Calculated properties

- indium zinc oxide (amorphous, 1 In per 1 Zn), In atom (with a share of the trapped electrons; neighbours O at 2.10, 2.27 and 2.35 Å; H at 2.28 Å; nearest metal In at 2.92 Å; 1.86 Å from the defect) at an O vacancy holding one H (charge -1; as H on metal; the missing O was bonded to 4 In; nearest metals In at 1.9 Å, In at 2.1 Å, In at 2.3 Å, In at 2.6 Å and Zn at 3.1 Å): r²SCAN (remark: not checked against measurements; a learned potential made the glass; it may ionize in a larger cell; metals trap two of the electrons, and in HSE06 such forms are almost never as stable as charge +1; without the cell's charged background, about 0.2 eV higher per unit of positive charge; with the core hole its sign may differ) In 1s BE shift (initial state only) vs. mean In BE of the defect-free film 0.37 eV, change in the atom's initial-state In 1s binding energy on introducing the defect -0.29 eV
- HfO2/nitrided SiO2 on Si(001), mean line of the regular Si atoms inside the Si in a stack: PBEsol ΔSCF on HSE06 geometries (remark: one small model of the interface) BE(Si 2p) from the valence-band edge EV of Si after calibration against a single measured line 99.57 eV
- gas-phase dissociative ionization e⁻ + Hf(NMe2)3(OEt) → Hf(NMe2)2(OEt) + NMe2⁺ + 2 e⁻: PBE0-D3(BJ)//ωB97X-D3(BJ) (remark: not checked against measurements; a ground state's spin is unsure; the ion is taken intact, though it has a lower isomer) Eth (thermochemical, 0 K) 12.59 eV
- amorphous 1:1:4 indium-gallium-zinc oxide, Zn atom (bonded to 4 O at 1.88 to 2.07 Å), defect-free, melt-quenched sample 2: LAK on r2SCAN geometries (remark: such values missed their lab check; a learned potential made the glass) ⁶⁷Zn C_Q 21.5 MHz
- Ir (Fm-3m, No. 225), substitutional Ru impurity: r2SCAN + defect scattering theory (remark: spin-orbit coupling would change it) residual resistivity per atomic percent in the dilute limit 0.152 μΩ cm per at.%
- bare silicon (001) wafer surface, 2×1 reconstructed, reaction AsH3(g) → AsH2* + H* (dissociative adsorption) at neighbouring atoms of two dimers in one row (bare Si and bare Si), slab model with a 2.36 nm² lateral cell: transition-state theory on rev-vdW-DF2//r2SCAN+rVV10 (remark: r2SCAN+rVV10 missed its lab check on barriers; a state with two lone dangling bonds may have a lower, spin-polarized form) log10[k(400 °C)/s⁻¹], starting from the adsorbed state 11.1, log10[k(600 °C)/s⁻¹], starting from the adsorbed state 11.4, log10[k(800 °C)/s⁻¹], starting from the adsorbed state 11.6, log10[k(1000 °C)/s⁻¹], starting from the adsorbed state 11.8
- bare (010) surface of β-Ga2O3, reaction GaCl3(py)2* + 3 H* (on O) → Ga vacancy holding 3 H + GaCl3(py)2(g) (py = pyridine) at a top Ga atom (originally bonded to 3 O), periodic surface cell, 1.37 nm² in area: HSE06-D3(BJ)//r2SCAN+rVV10 (remark: not checked against measurements; a state may be metastable; crowded by its periodic images; the surface is metastable, as it has a lower form) E_des(etch product) 3.18 eV
- otherwise clean Si(001)-2×1 with one Ga atom in the nearest top site of the same kind that isn't bonded to the site, reaction H* + H* → H2(g) (recombinative desorption) at neighbouring atoms of two dimers in one row (Si-H and Si-H), slab model with a 2.36 nm² lateral cell: rev-vdW-DF2//r2SCAN+rVV10 (remark: not checked against measurements; a bare dimer is flat rather than buckled in some state; includes a rearrangement after desorption) desorption energy of the volatile product -0.45 eV
- Al3Ni (Pnma): RPBE (remark: not checked against measurements) squared Drude plasma frequency (ħω_p)² along a 20.3 eV², ħ²ω_p² (Drude, E ∥ b) 28.7 eV², (ħω_p,c)² 21.7 eV²
- hydroxylated monoclinic HfO2(-111), with 2.3 terminal OH and 2.3 bridging OH per nm², surface Hf atom (bonded to 6 O, and to Cl of the adsorbate; 1.8 Å below the adsorbate-free surface's top heavy atom) beside the adsorbed product of the step O-HfCl3* + H2O → O-HfCl2(OH)* + HCl (earlier: HfCl4 binds at O-H and loses Cl as HCl), coverage 0.76 per nm²: r2SCAN ΔSCF on r2SCAN+rVV10 geometries (remark: its lab check passed, but had no case like this; its calibration, in a metal, may not carry over; the product may have lower forms; less sure for a transition metal in a compound) Hf 4f7/2 core-electron binding energy (CEBE) from the adsorbate-free substrate's vacuum level on a scale anchored to one measured line 21.52 eV
- D024 HfPd3 (P6_3/mmc, No. 194), crystal structure from r2SCAN: PBEsol + Boltzmann transport with a constant mean free path (remark: the same calculation in r2SCAN missed its lab check; a component's sign depends on the scattering that is assumed) ordinary low-field Hall coefficient RH for B ∥ a at 295 K (negative for electrons) -2.84 ×10⁻¹⁰ m³/C, ordinary part of the weak-field Hall coefficient at 295 K for H//c (RH < 0 if electron-like) 18.1 ×10⁻¹⁰ m³/C, directionally averaged low-field Hall coefficient R0 at T = 295 K 4.15 ×10⁻¹⁰ m³/C
- nitrogen-doped polar orthorhombic HfO2 (space group Pca2_1), N on 6.25% of anion sites, compensating V_O on 3.12% of O sites, σ = 0, Hf32O58N4 supercell: r2SCAN+rVV10 density ρ 10.487 g/cm^3, effective polar vibrational mode frequency 288 1/cm